trigonal Cs$_2$LiVI$_6$ (space group P$\bar{3}$m1, #164), uniaxially strained by +1% along [0001]; DFT-PBEsol; density of states within about 0.2 eV of the Fermi level 0.666 states/eV per atom; spin polarisation near the Fermi level 100 %; largest spin moment on one atom 1.871 μB; energy relative to the unstrained cell 0.281 meV/atom; uniaxial stress, positive in tension 0.223 GPa
Sc2InSe (space group R3m); RPA@r²SCAN; formation energy -1.02 eV per atom
monoclinic C$_5$H$_4$N$_2$O$_2$ (space group P2$_1$/m, #11), at 3 gigapascals; HSE06+D3(BJ); lowest optical phonon at the zone centre (negative if imaginary) 56.97 cm⁻¹
trigonal Hf$_2$SnV$_2$S$_{10}$ (space group P$\bar{3}$m1, #164); rVV10; net magnetic moment 0.14 μB per atom
hexagonal SnSSe (space group P6$_3$mc, #186), under biaxial strain of +1% in the (0001) plane; rev-vdW-DF2; lowest optical phonon at the zone centre (negative if imaginary) 23.59 cm⁻¹
SrCd2P2 (space group P-3m1); DFT-PBEsol; bulk modulus 61 GPa
orthorhombic Ag$_5$Cu$_3$ (space group Amm2, #38); DFT (r2SCAN); longest distance from Ag to its first shell of neighbours 3.169 Å
trigonal Co$_3$AgCu$_2$ (space group P3m1, #156); EAM (force field); elastic constant C44 38.91 GPa; Poisson's ratio (Hill average) 0.358; longitudinal speed of sound in a polycrystal 4.688 km/s; transverse speed of sound in a polycrystal 2.207 km/s; elastic Debye temperature 318.1 K
BaCoO2H (space group P4/mmm); sX-LDA; net magnetic moment 0.40 μB per atom
Ga3Al2P4Sb (space group Imm2), +1.5% biaxial strain in the (001) plane; MN15; calculated band gap 2.86 eV
trigonal Ni$_2$Ag$_2$In$_5$Bi (space group P3m1, #156), ε$_{biax}$ = +3% in the (0001) plane, all other strains zero; DFT (r2SCAN); density of states within about 0.2 eV of the Fermi level 0.474 states/eV per atom; energy relative to the unstrained cell 19.31 meV/atom; mean in-plane stress, positive in tension 4.424 GPa
rhombohedral CdHg$_3$Zn$_3$Te$_7$ (space group R3m, #160), under biaxial strain of -1.2% in the (0001) plane; SevenNet-l3i5 (machine-learned potential); volume 33.0 Å³ per atom
NiAl3 (space group Pmmm), -0.8% biaxial strain in the (001) plane; DFT-PBEsol; lowest optical phonon at the zone centre (negative if imaginary) 133.8 cm⁻¹
monoclinic ZrTi$_2$PdSi$_4$ (space group Pm, #6), under biaxial strain of +1.6% in the (010) plane; DFT-PBEsol; calculated band gap 0.00 eV
MnNiSe2O8 (space group P-3m1); hybrid DFT (HSE06) (remark: not the ground state; doubtful: two programs disagree under PBEsol); lattice constant c 6.247 Å
tetragonal FePdAl$_2$ (space group P4/mmm, #123); DFT-PBEsol; density of states within about 0.2 eV of the Fermi level 0.292 states/eV per atom; mean Fermi velocity 4.750 10⁵ m/s; shear modulus (Hill average) 102.2 GPa; Young's modulus (Hill average) 258.5 GPa; elastic constant C11 293.6 GPa; elastic constant C12 133.1 GPa
hexagonal CrMo$_3$C$_2$N$_2$ (space group P$\bar{6}$m2, #187); vdW-DF3-opt2; volume 9.7 Å³ per atom
orthorhombic Sc$_3$BN$_4$ (space group Imm2, #44); hybrid DFT (HSE06) (remark: doubtful: the result may have an error that comes from the set-up or the analysis); mean distance from the Sc site to its first shell of neighbours 2.108 Å
T′-phase La$_2$CuO$_4$; DFT (r2SCAN); lattice constant a 3.992 Å; lattice constant c 12.60 Å; density 6.706 g/cm³; mean distance to the nearest neighbour 2.210 Å; shortest distance from O to its first shell of neighbours 1.996 Å; longest distance from O to its first shell of neighbours 2.371 Å [experiment: a = 3.81, c = 13.18 Å (tetragonal); La2CuO4 (Cmce): density 7.03 g/cm³ (single crystal, annealed in N2)]
SbNO (space group I212121); r²SCAN-L; hole mass (harmonic mean over directions) 2.819 m_e
PbSiCSn (space group Pmm2); PET-OMat-S (machine-learned potential); formation energy 0.65 eV per atom
WMo2Ni (space group R-3m); r²SCAN-L; density of states within about 0.2 eV of the Fermi level 0.932 states/eV per atom; mean Fermi velocity 4.223 10⁵ m/s
tetragonal Nb$_7$Sn (space group I4/mmm, #139), under biaxial strain of +1.2% in the (110) plane; MACE-MPA-0 (machine-learned potential); energy relative to the unstrained cell 3.688 meV/atom; mean in-plane stress, positive in tension 2.612 GPa
rhombohedral KNa$_2$YCl$_6$ (space group R3, #146), under biaxial strain of +3% in the (0001) plane; hybrid DFT (HSE06); strain normal to the (0001) plane -2.733 %